{"compound": "V5Fe4Zn3O16", "space_group": "P-4m2", "method": "r²SCAN", "largest spin moment on one atom [μB]": 4.030}
{"compound": "Mn2Bi3O7", "space_group": "Cmc21", "method": "r²SCAN", "largest spin moment on one atom [μB]": 4.200}
{"compound": "PdNi", "space_group": "P-6m2", "system": "AFM stacking of FM (10-10) layers", "method": "GGA-PBE", "largest spin moment on one atom [μB]": 0.630, "energy relative to the ferromagnetic start [meV per Ni atom]": 73.23}
{"compound": "ScMnPt", "space_group": "Amm2", "method": "GGA-PBE", "largest spin moment on one atom [μB]": 3.520}